Simulation summary

At the r2SCAN-D4//ωB97X-D3(BJ) level, gaseous C6H6 (name: benzene) shows a first adiabatic ionization energy of 9.02 eV.
According to LAK + Landauer transport, the Σ7 (321)[-111] symmetric tilt grain boundary in bcc Nb (remark: the same calculation in r2SCAN missed its lab check) has a resistance–area product (RA) of 0.662 fΩ m², a mean electron reflectivity of 55.1 % and a G/A (Landauer) of 0.8323 ×10¹⁵ S/m².
At the rev-vdW-DF2 level, the transformation of surface-bound Ta(NH3)Br into surface-bound Ta(HBr)(NH2) on the nitrogen-terminated (10-11) face of epsilon-TaN shows a N-H separation at the saddle point for the dissociating bond of 2.15 Å, a Br-H bond length in the transition state (forming bond) of 1.49 Å, a magnitude of the imaginary frequency at the transition state in the rigid-slab approximation of 381 cm⁻¹, a net atomic Bader charges summed over the adsorbate in the transition state of 0.79 e and a change in forward activation energy on including zero-point energy of -0.22 eV.
At the ωB97M-V//ωB97X-D3(BJ) level, the gas-phase dissociative ionization e⁻ + ZnH(SH) → Zn(SH)⁺ + H + 2 e⁻ (remark: not checked against measurements) shows a reaction threshold energy from thermochemistry at 0 K of 11.48 eV.
According to ωB97M(2)//PBE0-D3(BJ), the gas-phase reaction NbF3 → NbF2 + F (remark: not checked against measurements; a ground state's spin is unsure) has a bond dissociation enthalpy, ΔH_298 of 547.6 kJ/mol.
At the transition-state theory on r2SCAN+rVV10 level, one HF molecule in organosilicate glass (SiCOH) with CH3/Si = 2/3 (Si27C18O45H54 model) (closest guest–host pair H···O at 2.08 Å, in one cell's bottleneck centred 1.94 Å from the nearest atom of the glass without the guest) (remark: not checked against measurements; the glass is a bond-switching model; one of the path's saddles is unconfirmed, so the barrier may be too low; a lower path may be missing; uncertain by an order of magnitude or more; a real film may be far more permeable) shows a log10 of that cell's dilute-gas permeability in mol/(m s Pa) at 200 °C of -12.2 and a log10 of that cell's dilute-gas permeability in mol/(m s Pa) at 400 °C of -12.6.
According to harmonic transition-state theory on r2SCAN+rVV10//rev-vdW-DF2, the surface reaction CHCHCHCHCHO(ads) + O(ads) → CHCCHCHCHO(ads) + OH(ads) on Mo(110) (remark: the same calculation in rev-vdW-DF2 missed its lab check on barriers) has a log10 of the forward rate constant in site⁻¹ s⁻¹ at 200 °C and unit coverages of -2.3, a log10 of the forward rate constant in site⁻¹ s⁻¹ at 300 °C and unit coverages of 0.5, a log10 of the forward rate constant in site⁻¹ s⁻¹ at 400 °C and unit coverages of 2.5 and a base-10 logarithm of the per-site reverse rate constant in s⁻¹ at 300 °C and unit coverages of 3.5.
According to r2SCAN-D4//ωB97X-D3(BJ), the gas-phase ion-pair formation e⁻ + Rh(hfac)(cod) → Rh(hfac)⁻ + cod⁺ + e⁻ (cod: 1,5-cyclooctadiene, hfac: hexafluoroacetylacetonato) (remark: not checked against measurements; the double hybrid and the other functionals disagree) has a reaction threshold energy from thermochemistry at 0 K of 10.48 eV.
According to rev-vdW-DF2//r2SCAN+rVV10, the reaction [C6H17N2Si]* + Hf(NEtMe)4 → NEtMe* + [C6H17N2Si]Hf(NEtMe)3* (Hf(NEtMe)4 = tetrakis(ethylmethylamido)hafnium) at a full inhibitor layer of bis(dimethylamino)dimethylsilane (bound by SiMe2(NMe2)2 → SiC6H17N2* + ½ H2; 1.9 per nm²), less one molecule per cell, on Ru(0001) (clean surface) (1.57 nm² surface unit cell) (remark: not checked against measurements; from a constrained structure, not a true saddle) has a transition-state energy relative to the separated reactants of 1.60 eV and an energy barrier with respect to the adsorbed state of 2.77 eV.
According to PBEsol + Landauer transport, the Σ9(5 5 11)/(1 1 13)[1-10] asymmetric tilt GB in fcc Rh (remark: the same calculation in r2SCAN missed its lab check; may depend on the cell's size; the boundary changed form in its last relaxation) has a resistance–area product (RA) of 0.407 fΩ m², an average reflection probability R for electrons incident from the (5 5 11) grain of 48.2 %, an average reflection probability R for electrons incident from the (1 1 13) grain of 49.2 % and a G/A (Landauer) of 1.198 ×10¹⁵ S/m².
According to DFT-HSE06, a V(O)-V(O) pair in monoclinic O2Zr (charge -1, spin 1/2, on the O site with 4 Zr at a mean 2.21 Å and the O site with 4 Zr at a mean 2.21 Å, about Ci symmetry, nucleus: O with 3 Zr at 2.05 to 2.13 Å, 3.66 Å from the atom with the most spin, mean of 2 alike) has a principal component of A(¹⁷O) with the smallest absolute value of -1.80 MHz, a ¹⁷O HFC principal value A_ii (second largest in magnitude) of -1.96 MHz, a largest-magnitude principal value of the ¹⁷O hyperfine tensor of -6.44 MHz and an A_iso^core(¹⁷O) of 0.97 MHz.
At the PBE0-D3(BJ)//ωB97X-D3(BJ) level, dissociative electron capture by gaseous HfCl3(OCH2CF3) to give HfCl2(OCH2CF3) + Cl⁻ (remark: not checked against measurements) shows a reaction threshold energy from thermochemistry at 0 K of 1.70 eV.
At the HSE06 ΔSCF on r2SCAN+rVV10 geometries level, a Cl atom (in ClF2; bonded to 2 F, and to O of the surface) of reacted ClF3 (split into ClF2HO (with OH from the slab, with no bond to the surface) and F (on Si)) on α-cristobalite SiO2(101) with 4.9 single silanols per nm² (coverage 0.61 per nm²) (remark: not checked against measurements; other products may be lower; less sure, as electrons probably drifted into a level that the hole pulls down) shows a Cl 2p3/2 chemical shift referenced to the chlorine atom bonded to 3 F in the free ClF3 molecule of -2.30 eV.
According to PBEsol with spin-orbit coupling, a single SnSe sheet adopting the SnS crystal structure (zigzag-direction strain of -2%, laterally clamped, geometry optimization from a polar state) (remark: not checked against measurements; it has no polar well) has a valence band maximum relative to the vacuum above (at 0.84 of the way from Γ to X) of -3.976 eV and a CB edge position (0.84 of the way from the zone centre to Y) vs. top vacuum level of -3.578 eV.
According to RPBE, Cu (Fm-3m) (in uniaxial strain normal to (100), lateral lattice held) (remark: past the first instability in r2SCAN) has a true stress in tension at 36% strain of 20.6 GPa and a true stress in tension at 39% strain of 20.3 GPa.
According to RPBE + defect scattering theory, Co on Ti's site in TiSi2 (Fddd) (with a the shortest axis and c the longest) (remark: not checked against measurements) has a Tr(Δρ_0)/(3c) (c → 0) of 36.1 μΩ cm per at.%.
At the HISS + transition-state theory with a kT/h prefactor level, a Ge dangling bond (backed by three O) near the interface of GeO2 on Ge(001) (3.7 Å into the amorphous GeO2 from interface 2, total charge +1, reaction: Ge-H + H on an anion → bare Ge + H2) (remark: one path at one site in one model; not checked against measurements) shows a log₁₀ of the forward reaction rate (s⁻¹) including zero-point energy at 125 °C of -4.9 and a log₁₀ of the forward reaction rate (s⁻¹) including zero-point energy at 400 °C of 2.6.
According to CCSD(T)//ωB97X-D3(BJ), the gas-phase dissociative electron attachment e⁻ + EtCp → C7H8 (SMILES CCC1=CC=C[C]1) + H⁻ (parent molecule: ethylcyclopentadienyl radical) (remark: not checked against measurements) has a reaction threshold energy from thermochemistry at 0 K of 4.13 eV.
According to DD-r2SCAN, a V(O)-N(O) pair in GaInO4Zn (P2/m, No. 10) (cation-ordered structure, lowest-energy configuration for each charge state) (remark: not checked against measurements) has an algebraically smallest eigenvalue of P_ij, the elastic dipole tensor, in the -1 charge state with E_F at the valence-band edge (positive if the crystal expands) of -7.3 eV, a P_2 (principal elastic dipole components ordered P_1 ≤ P_2 ≤ P_3, positive = expansive), q = -1, E_F = E_VBM of -3.8 eV and a highest principal component of the elastic dipole tensor, P_max (charge state -1, Fermi level at the valence band maximum, positive for expansion of the host) of -2.7 eV.
According to DFT (LDA), wurtzite Al0.75Sc0.25N with Ca on 4.17% of the cation sites and Hf on 4.17% of the cation sites (stress-free, one quasi-random Al32Sc12Hf2Ca2N48 cell) has an ε_11^S (static, ⊥ c) of 9.85 and a clamped static relative permittivity along the c axis of 13.59.
According to r2SCAN+rVV10, the etch step (*Si)(*SiF)2SiF + H2O(g) → (*Si)(*SiF)SiF(OH) + *SiHF (H2O breaking the Si-Si chain bond) on F-Si(110) surface with each top Si atom singly terminated (1.25 nm² supercell) has a Si-O distance at the transition state (a bond that the reaction forms) of 1.67 Å, a Si-H distance at the transition state (a bond that the reaction forms) of 1.74 Å, a scissile O–H bond length in the transition structure of 2.19 Å, a scissile Si–Si bond length in the transition-state geometry of 2.54 Å and a lower bound on the magnitude of the TS imaginary frequency of 1315 cm⁻¹.
According to DFT-PBEsol, BaSe3Ta (P6_3/mmc, No. 194) (structure optimized with r2SCAN) (remark: without dispersion, so weakly bound layers or chains may lie too far apart) has a specific Sharvin conductance, (0001) plane of 0.221 ×10¹⁵ S/m², a specific Sharvin conductance, (10-10) plane of 0.139 ×10¹⁵ S/m², a specific Sharvin conductance, (11-20) plane of 0.143 ×10¹⁵ S/m² and a specific Sharvin conductance, (10-11) plane of 0.197 ×10¹⁵ S/m².
According to DFT-r2SCAN, an O atom (bonded to 3 In and 1 Ga; to 2 In and 1 Ga without the defect; 3.99 Å from the defect) at interstitial H (charge -1; as H on metal; nearest metals In at 1.8 Å, In at 1.9 Å, Ga at 2.8 Å, Ga at 3.2 Å and In at 3.5 Å) in amorphous In-Ga mixed oxide with a molar In-to-Ga ratio of 3:1 (remark: such values missed their lab check; a learned potential made the glass; usually not the lowest form at this charge; the sign means little, as η is near 1) has a C_Q (e²qQ/h) of ¹⁷O of -2.55 MHz and an electric field gradient asymmetry parameter of 1.
According to ωB97X-D3(BJ), TiF4 + SiH2 → Ti(SiH2F)F3 (insertion, gas phase) has a Ti Hirshfeld charge (product) of 0.66 e and a Si Hirshfeld charge (product) of 0.31 e.
According to PW6B95-D3(BJ)//ωB97X-D3(BJ), an intermediate in the insertion channel leading to MoO2(SiF2I)I in the gas-phase MoO2I2 + SiF2 reaction (2S+1 = 1, both reactant-side and product-side bonds present) (remark: not checked against measurements) has a relative enthalpy ΔH at 298 K (isolated reactants taken as zero) of -75.3 kJ/mol.
At the transition-state theory on optB88-vdW//r2SCAN+rVV10 level, the reaction Mo(CO)6 → Mo(CO)5* + CO at a full inhibitor layer of butanoic acid (bound by nPrCOOH + OH* → C4H7O2* + H2O; 4.5 per nm²) on amorphous Al2O3 with 7.2×10¹⁴ OH/cm² (in-plane cell area 1.11 nm², pressure of the gas 10 Pa) (remark: not checked against measurements; a surface atom is drawn up, over an unknown barrier; from a constrained structure, not a true saddle; one patch of a glass that a learned potential made; the slab has a lower form; with estimated vibrations) shows a lg(k/s⁻¹) for the reaction starting from the adsorbed state, 250 °C of -35.8.
According to a collision-limit estimate on PBE0-D3(BJ), the gas-phase reaction [CdF2]2 → 2 CdF2 (remark: not checked against measurements) has an upper bound on log10(k∞/s⁻¹) at 200 °C of 2.3, an upper bound on log10(k∞/s⁻¹) at 300 °C of 4.8 and an upper bound on log10(k∞/s⁻¹) at 400 °C of 6.5.
According to RPBE, a single Mo atom adsorbed on a pseudomorphic Cu bilayer on Ir(111) (remark: not checked against measurements; the adatom is metastable, as it's lower once it enters or rearranges the surface; functionals disagree on its spin; the added element's arrangement is assumed) has a lowest-barrier direction's hop activation energy of 0.009 eV and an exchange-mechanism migration barrier of the adatom at the surface of 0.396 eV.
According to scalar-relativistic CCSD(T), an isolated pair of neutral H and Zn atoms (lowest electronic state found, relative to the separate atoms) (remark: not checked against measurements) has a two-body interaction energy at 0.6 Å separation of 36.33 eV, a two-body interaction energy at 0.7 Å separation of 21.63 eV, a two-body interaction energy at 0.8 Å separation of 12.89 eV, a two-body interaction energy at 0.9 Å separation of 7.442 eV, a two-body interaction energy at 1 Å separation of 4.004 eV and a two-body interaction energy at 1.1 Å separation of 1.845 eV.
According to transition-state theory on r2SCAN+rVV10, the reaction N-H* + Ru(EtCp)(dmpd) → N-Ru(dmpd)* + EtCpH (Ru(EtCp)(dmpd) = (2,4-dimethylpentadienyl)(ethylcyclopentadienyl)ruthenium) on a-Si3N4 slab terminated by NH2 (4.3 nm⁻²) and NH (4.3 nm⁻²) (in-plane cell area 1.16 nm², pressure of the gas 10 Pa) (remark: this method missed its lab check on sticking probabilities; crowded by its periodic images; its edge-sharing tetrahedra may be unusually reactive; one patch of a glass that a learned potential made; the slab has a lower form; with estimated vibrations) has a log10 of the prefactor of the reaction from the adsorbed state in s⁻¹ at 250 °C of 11.6 and a lg(k/s⁻¹) for the reaction starting from the adsorbed state, 250 °C of -7.0.
At the RPBE//rev-vdW-DF2 level, CH3CCH adsorbed on Si-terminated Mo3Si(110) (remark: the same calculation in rev-vdW-DF2 missed its lab check) shows an E_ads (negative if bound) of -1.38 eV and a formation energy (reference species: CH4(g), H2(g)) of 3.59 eV.
According to transition-state theory on rev-vdW-DF2//r2SCAN+rVV10 (no better than guessing on published processes), the initial uptake of (1-ethyl-1,4-cyclohexadiene)(ethylbenzene)ruthenium after the inhibitor trimethoxy(propyl)silane (100 Pa; a layer with a one-molecule gap in each cell wherever it stays) on bare Ru(0001) vs. methylated amorphous SiO2 standing in for SiOCH, σ(Si-CH3) = 2.8 nm⁻², σ(OH) = 1.4 nm⁻² (gas-phase precursor at a pressure of 10 Pa) (remark: this method missed its lab check on sticking probabilities; first steps on ideal surfaces, not a film's selectivity; one patch of a glass that a learned potential made; the limits are for a further step that takes 1 s or no time; the slab may have a lower form; this approach missed its lab check on selectivity; uptake on Ru(0001) may be too high; uptake on SiOCH may be too low) has a lower bound on the base-10 logarithm of the uptake rate on Ru(0001) relative to SiOCH at 150 °C of 13.2, a lower bound on the base-10 logarithm of the uptake rate on Ru(0001) relative to SiOCH at 250 °C of 11.9, a lower bound on the base-10 logarithm of the uptake rate on Ru(0001) relative to SiOCH at 350 °C of 10.8, an upper limit of log10 of the uptake rate on Ru(0001) over that on SiOCH at 150 °C of 15.8, an upper limit of log10 of the uptake rate on Ru(0001) over that on SiOCH at 250 °C of 16.6 and an upper limit of log10 of the uptake rate on Ru(0001) over that on SiOCH at 350 °C of 16.1.